DFT results

α-cristobalite SiO2(101) surface with a single-silanol density of 4.9 nm⁻², reaction O-H* + O-SiCl3* → (O)2SiCl2* + HCl (later ligand exchange; following O-H* + SiCl4 → O-SiCl3* + HCl; the grafted Si is bonded to one O of the surface), surface cell area 1.63 nm² by transition-state theory on HSE06-D3(BJ)//r2SCAN+rVV10 (remark: r2SCAN+rVV10 missed its lab check on barriers) -> log10 of the rate constant of crossing the barrier in s⁻¹ (100 °C) -7.6, log10 of the rate constant of crossing the barrier in s⁻¹ (200 °C) -3.5, log10 of the rate constant of crossing the barrier in s⁻¹ (300 °C) -0.9, log10 of the rate constant of crossing the barrier in s⁻¹ (400 °C) 0.9